{"formula": "M-phase (P21/c) Hf0.5Zr0.5O2 (001) film with 4 layers of metal ions and vacuum on both sides", "case": "Hf and Zr in alternate planes, with 2 H2O taken up on each face per 27 Å² cell", "xc": "r2SCAN on r2SCAN+rVV10 geometries", "remark": "the same calculation in r2SCAN+rVV10 missed its lab check", "γ_surf (mean of both faces, relative to the crystal and free H2O at 0 K) [J/m²]": -0.09, "ΔE_ads per H2O vs. the bare slab (exothermic if negative) [eV]": -1.439}
{"formula": "Co at the Cu(111)/Ru(0001) coincidence interface", "case": "one solute atom per 0.72 nm², matched at 13:12 surface cells, rotated by 16.1°, Ru strained by -2.7% and -2.7%", "xc": "RPBE", "remark": "the same calculation in r2SCAN missed its lab check; an idealized interface, with no sites tried inside the Ru; the conductor would break within itself first", "Rice-Wang embrittlement energy per solute atom, signed negative for embrittlers and positive for cohesion enhancers, solute ending up on the Ru fracture surface [eV]": 0.59}
{"formula": "AlMe3 adsorbed on GaN(0001), with three F for every four top Ga atoms", "case": "coverage 0.95 per nm², intact", "xc": "RPBE-D3//r2SCAN+rVV10", "remark": "not checked against measurements; the slab has an unscreened polarization field; counts from the monomer, though the vapour can be largely dimers; at best metastable, as a reacted form is lower in r2SCAN+rVV10; a bond of the surface opens", "adsorption energy (negative if bound) [eV]": -2.94}
{"formula": "the gas-phase reaction Nb(N(CH3)2)5 → Nb(CH3NCH2)(N(CH3)2)3 + HN(CH3)2", "xc": "CCSD(T)//PBE0-D3(BJ)", "remark": "not checked against measurements", "molar enthalpy of reaction at 298 K [kJ mol⁻¹]": 83.4}
{"formula": "initially bare Si0.5Ge0.5(100), with buckled dimers (p(2×2)), after adsorbing 0.8 HCl per nm²", "case": "reaction HCl(g) → HCl(surface, split or whole), 1.23 nm² cell", "xc": "HSE06//r2SCAN+rVV10", "remark": "r2SCAN+rVV10 missed its lab check on metals; one random arrangement of the alloy", "mean ΔE_rxn from zero up to this coverage [eV]": -2.26}
{"formula": "amorphous HfO2 with 6.7 OH per nm²", "case": "reaction O-H* + HfCpCl3 → O-Hf(C5H5)Cl2* + HCl (HfCpCl3 = trichloro(cyclopentadienyl)hafnium) at a full inhibitor layer of (dimethylamino)trimethylsilane (bound by SiMe3(NMe2) + H* → SiC3H9* + C2H7N; 2.5 per nm²), less one molecule per cell,, 1.19 nm² cell", "xc": "ωB97M-V//r2SCAN+rVV10", "remark": "not checked against measurements; one patch of a glass that a learned potential made", "apparent activation energy relative to the separated reactants [eV]": -0.06, "reaction barrier from the adsorbed state [eV]": 1.47, "ETS(inhibited) − ETS(uninhibited), each at its best site [eV]": 1.11, "final-state energy with products adsorbed, relative to reactants at infinite separation [eV]": -0.33, "net reaction energy with reactants and products at infinite separation [eV]": -0.16}
{"formula": "low-density non-crystalline InGaZnO4 (mass density 5.53 g/cm³)", "case": "O atom (of a hydroxyl; neighbours Ga at 1.98 Å (which has 5 O), Zn at 2.04 Å (5 O), Ga at 2.26 Å (5 O); H at 0.967 Å; 0.97 Å from the defect) at interstitial H (charge +1; as a hydroxyl; nearest metals Zn at 2.4 Å, Ga at 2.6 Å, Ga at 2.6 Å, In at 3.1 Å and Zn at 3.2 Å)", "xc": "HSE06 ΔSCF on r2SCAN geometries", "remark": "a learned potential made the glass; without the cell's charged background, about 0.2 eV higher per unit of positive charge", "oxygen 1s core-level binding energy minus its mean value in the film without defects [eV]": 1.81}
{"formula": "the gas-phase ligand exchange MoO2F2 + Si2H6 → MoH(O)2F + SiH3SiH2F", "xc": "transition-state theory with Eckart tunneling on ωB97M-V//ωB97X-D3(BJ)", "remark": "not checked against measurements", "log10 of the fraction of collisions leading to reaction at 100 °C (high-pressure limit)": -14.5, "log10 of the fraction of collisions leading to reaction at 200 °C (high-pressure limit)": -12.5, "log10 of the fraction of collisions leading to reaction at 300 °C (high-pressure limit)": -11.2, "log10 of the fraction of collisions leading to reaction at 400 °C (high-pressure limit)": -10.2}
{"formula": "free-standing single layer of 1T-SnS2 with one adsorbed nickel atom", "xc": "r2SCAN+rVV10 + SOC", "remark": "such values missed their lab check", "double donor level (+/2+) above Ev [eV]": -0.48, "double donor level (+/2+) below Ec [eV]": 2.44, "ε(+2/+1) − E_vac [eV]": -7.59, "donor level (0/+) above Ev [eV]": 0.88, "donor level (0/+) below Ec [eV]": 1.08, "ε(+1/0) − E_vac [eV]": -6.23}
{"formula": "orthorhombic Pca2_1 ZrO2 with Y and Ti on 12.5% and 6.25% of the cation sites and compensating V_O on 3.12% of the O sites", "case": "stress-free, one quasi-random Zr26Y4Ti2O62 cell", "xc": "DFT-PBEsol", "remark": "not checked against measurements; the polar phase is strongly distorted", "cell parameter a [angstrom]": 5.215, "unit-cell parameter b [angstrom]": 5.094, "lattice constant c [angstrom]": 5.099}
{"formula": "Si(CH3)2(N(CH3)2) adsorbed on the W (110) facet", "xc": "optB88-vdW//rev-vdW-DF2", "remark": "the same calculation in rev-vdW-DF2 missed its lab check", "formation energy w.r.t. CH4(g) + NH3(g) + SiH4(g) + H2(g) [eV]": -0.19}
{"formula": "Ni4LuB", "sg": "P6/mmm", "xc": "PBEsol + Boltzmann transport", "remark": "the same calculation in r2SCAN missed its lab check", "electrical resistivity due to phonon scattering at 673 K, current along a [uOhm cm]": 64.7, "c-axis phonon-limited resistivity at 673 K [uOhm cm]": 24.9, "direction-averaged phonon-limited resistivity at 673 K [uOhm cm]": 42.2}
{"formula": "MoO(CH3)Cl2(ads) → MoO(CH3)Cl(ads) + Cl(ads) on the Mo(110) surface", "xc": "rev-vdW-DF2", "remark": "this method missed its lab check; a bond is so stretched that an adsorbate may be little more than its pieces", "Ea from the adsorbed reactant [eV]": 0.16}
{"formula": "amorphous oxide of In and Zn in the atomic ratio 1:1", "case": "Zn atom (neighbours O at 1.96, 1.97 and 1.98 Å; H at 1.76 Å; nearest metal Zn at 2.76 Å; 1.76 Å from the defect) at an O vacancy holding one H (charge +1; as H on metal; the missing O was bonded to 1 In and 3 Zn; nearest metals Zn at 1.7 Å, In at 2.2 Å, Zn at 2.4 Å, Zn at 2.5 Å and In at 3.3 Å)", "xc": "HSE06 on r2SCAN geometries", "remark": "such values missed their lab check; a learned potential made the glass", "C_Q (e²qQ/h) of ⁶⁷Zn [MHz]": 10.7, "η (EFG)": 0.68}
{"formula": "gas-phase dissociation IrMe(CO) → Ir(CO) + CH3", "xc": "B2GP-PLYP-D3(BJ)//ωB97X-D3(BJ)", "remark": "not checked against measurements", "0 K bond dissociation energy [eV]": 2.43}
{"formula": "plasma-free ALD of Ru metal on Ru(10-15) with the ethyl complex CpRu(CO)2(C2H5) and O3", "case": "doses: 10 Pa for 2 s then 100 Pa for 10 s, with 5 s purges", "xc": "a mean-field microkinetic model on rev-vdW-DF2 (worse than guessing on published processes)", "remark": "this model missed its lab check; every site acts as a step edge in the model; the precursor already loosens a ligand as it lands; the model has no sink for the precursor's carbon, so any that stays limits growth; saturation is unsure, as dense layers rebuild the surface; self-limited growth", "net GPC (Ru, 200 °C) [atoms/nm²]": 2.9, "net GPC (Ru, 300 °C) [atoms/nm²]": 3.2, "net GPC (Ru, 400 °C) [atoms/nm²]": 3.8}